At the ωB97M-V/C-PCM//B3LYP-D4 level, the transformation of SiH$_{2}$F(SiH$_{3}$) plus H$_{2}$O$_{2}$ into H$_{2}$O plus SiHF(OH)(SiH$_{3}$) under aqueous conditions (undissociated molecules at 1 mol/L in pure water, no explicit solvent) (remark: checked against only a few measurements) shows a G(products) − G(reactants) at 25 °C of -436.0 kJ mol⁻¹.
According to ωB97M-V/C-PCM//B3LYP-D4, the transformation of CH$_{3}$C(O)OOH plus GeF$_{2}$(OH)(SiH$_{3}$) into CH$_{3}$COOH plus GeF$_{2}$(OH)(OSiH$_{3}$) under aqueous conditions (undissociated molecules at 1 mol/L in pure water, no explicit solvent) (remark: checked against only a few measurements) has a G(products) − G(reactants) at 25 °C of -418.5 kJ mol⁻¹.
According to ωB97M-V/SMD//B3LYP-D4, the aqueous reaction HF + C6H8O3Si (SMILES O[Si](O)(O)c1ccccc1) → SiF(OH)3 + C6H6 (SMILES c1ccccc1) (undissociated molecules at 1 mol/L in pure water, no explicit solvent) (remark: checked against only a few measurements; the continuum hydrates HF too weakly) has a G(products) − G(reactants) at 25 °C of -144.7 kJ mol⁻¹ and an electronic energy change of the reaction of -137.4 kJ mol⁻¹.
According to LC-ωPBE-D3(BJ)/SMD//B3LYP-D4, the transformation of NH$_{2}$OH plus GeH(GeH$_{3}$)$_{3}$ into Ge(GeH$_{3}$)$_{3}$(ONH$_{2}$) plus H$_{2}$ under aqueous conditions (undissociated molecules at 1 mol/L in pure water, no explicit solvent) (remark: checked against only a few measurements) has a G(products) − G(reactants) at 25 °C of 19.5 kJ mol⁻¹.
At the LC-ωPBE-D3(BJ)/SMD//B3LYP-D4 level, the aqueous reaction H3PO4 + GeF2(OH)(OSiH3) → P(O)(OH)2(OGeF2(OH)) + SiH3(OH) (undissociated molecules at 1 mol/L in pure water, no explicit solvent) (remark: checked against only a few measurements) shows a G(products) − G(reactants) at 25 °C of 15.8 kJ mol⁻¹.
According to LC-ωPBE-D3(BJ)/SMD//B3LYP-D4, the transformation of H$_{2}$O plus Si(OH)$_{2}$(CF$_{3}$)(OSiH$_{3}$) into SiH$_{3}$(OH) plus Si(OH)$_{3}$(CF$_{3}$) under aqueous conditions (undissociated molecules at 1 mol/L in pure water, no explicit solvent) (remark: checked against only a few measurements) has a G(products) − G(reactants) at 25 °C of 5.0 kJ mol⁻¹.
At the DLPNO-CCSD(T)/CBS//B3LYP-D4 plus ωB97M-V/SMD solvation level, the aqueous reaction Si(OH)3(OBF(OH)) + H2O2 → BF(OH)(OOH) + Si(OH)4 (undissociated molecules at 1 mol/L in pure water, no explicit solvent) (remark: checked against only a few measurements) shows a G(products) − G(reactants) at 25 °C of 10.3 kJ mol⁻¹.
At the ωB97M-V/C-PCM//B3LYP-D4 level, the aqueous reaction SiF3(SiH2PH2) + H2O → SiF3(OH) + SiH3(PH2) (undissociated molecules at 1 mol/L in pure water, no explicit solvent) (remark: checked against only a few measurements) shows a G(products) − G(reactants) at 25 °C of -123.5 kJ mol⁻¹.
At the LC-ωPBE-D3(BJ)/SMD//B3LYP-D4 level, the transformation of H$_{3}$PO$_{4}$ plus HfF$_{3}$(NH$_{2}$) into NH$_{3}$ plus P(O)(OH)$_{2}$(OHfF$_{3}$) under aqueous conditions (undissociated molecules at 1 mol/L in pure water, no explicit solvent) (remark: checked against only a few measurements) shows a G(products) − G(reactants) at 25 °C of -84.5 kJ mol⁻¹.
At the ωB97M-V/SMD//B3LYP-D4 level, the transformation of S(O)$_{2}$(OH)(OOH) plus SiH$_{4}$ into H$_{2}$SO$_{4}$ plus SiH$_{3}$(OH) under aqueous conditions (undissociated molecules at 1 mol/L in pure water, no explicit solvent) (remark: checked against only a few measurements) shows a G(products) − G(reactants) at 25 °C of -434.8 kJ mol⁻¹ and an electronic energy change of the reaction of -442.0 kJ mol⁻¹.
According to DLPNO-CCSD(T)/CBS//B3LYP-D4 plus ωB97M-V/SMD solvation, the transformation of HOCl plus Si(OH)$_{3}$(GeH$_{3}$) into HCl plus Si(OH)$_{3}$(OGeH$_{3}$) under aqueous conditions (undissociated molecules at 1 mol/L in pure water, no explicit solvent) (remark: checked against only a few measurements) has a G(products) − G(reactants) at 25 °C of -386.6 kJ mol⁻¹.
At the PBE0-D3(BJ)/SMD//B3LYP-D4 level, the transformation of NH$_{2}$OH plus SiH$_{2}$(GeH$_{3}$)$_{2}$ into SiH(GeH$_{3}$)$_{2}$(ONH$_{2}$) plus H$_{2}$ under aqueous conditions (undissociated molecules at 1 mol/L in pure water, no explicit solvent) (remark: checked against only a few measurements) shows a G(products) − G(reactants) at 25 °C of -28.1 kJ mol⁻¹.
According to LC-ωPBE-D3(BJ)/SMD//B3LYP-D4, the reaction producing Ga(OH)$_{2}$(NH$_{2}$)(H$_{2}$O) plus GaCl$_{2}$(OH)(H$_{2}$O) from Ga(OH)$_{2}$(NHGaCl$_{2}$(H$_{2}$O))(H$_{2}$O) and H$_{2}$O in aqueous medium (undissociated molecules at 1 mol/L in pure water, no explicit solvent) (remark: checked against only a few measurements) has a G(products) − G(reactants) at 25 °C of 2.7 kJ mol⁻¹.
At the ωB97M-V/C-PCM//B3LYP-D4 level, the reaction CH$_{3}$C(O)OOH + [SiF$_{3}$(SiH$_{2}$BH$_{3}$)]⁻ → CH$_{3}$COOH + [SiF$_{3}$(OSiH$_{2}$BH$_{3}$)]⁻ in aqueous solution (undissociated molecules at 1 mol/L in pure water, no explicit solvent) (remark: checked against only a few measurements) shows a G(products) − G(reactants) at 25 °C of -527.4 kJ mol⁻¹.
At the DLPNO-CCSD(T)/CBS//B3LYP-D4 plus ωB97M-V/SMD solvation level, HF + Ti(OH)$_{3}$(OTiF$_{2}$(OH)) → TiF$_{3}$(OH) + Ti(OH)$_{4}$ (in water) (undissociated molecules at 1 mol/L in pure water, no explicit solvent) (remark: checked against only a few measurements; the continuum hydrates HF too weakly) shows a G(products) − G(reactants) at 25 °C of -8.9 kJ mol⁻¹.
According to r2SCAN-D4/SMD//B3LYP-D4, the reaction producing ScCl$_{3}$(H$_{2}$O) plus Sc(OH)$_{3}$(H$_{2}$O) from Sc(OH)$_{2}$(OScCl$_{2}$(H$_{2}$O))(H$_{2}$O) and HCl in aqueous medium (undissociated molecules at 1 mol/L in pure water, no explicit solvent) (remark: checked against only a few measurements) has a G(products) − G(reactants) at 25 °C of -4.5 kJ mol⁻¹.
According to r2SCAN-D4/SMD//B3LYP-D4, the aqueous reaction Br2 + AlCl2(NH2)(H2O) → NH2Br + AlBrCl2(H2O) (undissociated molecules at 1 mol/L in pure water, no explicit solvent) (remark: checked against only a few measurements) has a G(products) − G(reactants) at 25 °C of 55.3 kJ mol⁻¹.
At the ωB97M-V/SMD//B3LYP-D4 level, the aqueous reaction H2O2 + GeF2(OH)(SiH3) → H2O + GeF2(OH)(OSiH3) (undissociated molecules at 1 mol/L in pure water, no explicit solvent) (remark: checked against only a few measurements) shows a G(products) − G(reactants) at 25 °C of -415.4 kJ mol⁻¹ and an electronic energy change of the reaction of -432.0 kJ mol⁻¹.
According to DLPNO-CCSD(T)/CBS//B3LYP-D4 plus ωB97M-V/SMD solvation, the transformation of HBr plus Cd(OH)(TeH)(H$_{2}$O)$_{2}$ into CdBr(OH)(H$_{2}$O)$_{2}$ plus TeH$_{2}$ under aqueous conditions (undissociated molecules at 1 mol/L in pure water, no explicit solvent) (remark: checked against only a few measurements) has a G(products) − G(reactants) at 25 °C of -32.7 kJ mol⁻¹.
At the ωB97M-V/SMD//B3LYP-D4 level, the aqueous reaction S(O)2(OH)(OOH) + SiH(GeH3)3 → H2SO4 + Si(OH)(GeH3)3 (undissociated molecules at 1 mol/L in pure water, no explicit solvent) (remark: checked against only a few measurements) shows a G(products) − G(reactants) at 25 °C of -419.1 kJ mol⁻¹ and an electronic energy change of the reaction of -423.9 kJ mol⁻¹.
At the ωB97M-V/C-PCM//B3LYP-D4 level, the transformation of HF plus Sn(OH)$_{3}$(OSiF$_{3}$) into SiF$_{4}$ plus Sn(OH)$_{4}$ under aqueous conditions (undissociated molecules at 1 mol/L in pure water, no explicit solvent) (remark: checked against only a few measurements) shows a G(products) − G(reactants) at 25 °C of -9.4 kJ mol⁻¹.
According to DLPNO-CCSD(T)/CBS//B3LYP-D4 plus ωB97M-V/SMD solvation, the transformation of H$_{2}$O plus Si(OH)$_{3}$(SiH$_{2}$SiH$_{3}$) into Si(OH)$_{4}$ plus Si$_{2}$H$_{6}$ under aqueous conditions (undissociated molecules at 1 mol/L in pure water, no explicit solvent) (remark: checked against only a few measurements) has a G(products) − G(reactants) at 25 °C of -123.1 kJ mol⁻¹.
According to r2SCAN-D4/SMD//B3LYP-D4, the transformation of NH$_{2}$OH plus SiH(OH)$_{2}$(SiH$_{3}$) into SiH(OH)$_{2}$(ONH$_{2}$) plus SiH$_{4}$ under aqueous conditions (undissociated molecules at 1 mol/L in pure water, no explicit solvent) (remark: checked against only a few measurements) has a G(products) − G(reactants) at 25 °C of -114.6 kJ mol⁻¹.
At the LC-ωPBE-D3(BJ)/SMD//B3LYP-D4 level, the transformation of Br$_{2}$ plus Zn(OH)(SeH)(H$_{2}$O)$_{2}$ into ZnBr(OH)(H$_{2}$O)$_{2}$ plus SeHBr under aqueous conditions (undissociated molecules at 1 mol/L in pure water, no explicit solvent) (remark: checked against only a few measurements) shows a G(products) − G(reactants) at 25 °C of -120.6 kJ mol⁻¹.
At the DLPNO-CCSD(T)/CBS//B3LYP-D4 plus ωB97M-V/SMD solvation level, the transformation of HCl plus Cd(OH)(SeH)(H$_{2}$O)$_{2}$ into CdCl(OH)(H$_{2}$O)$_{2}$ plus SeH$_{2}$ under aqueous conditions (undissociated molecules at 1 mol/L in pure water, no explicit solvent) (remark: checked against only a few measurements) shows a G(products) − G(reactants) at 25 °C of -26.8 kJ mol⁻¹.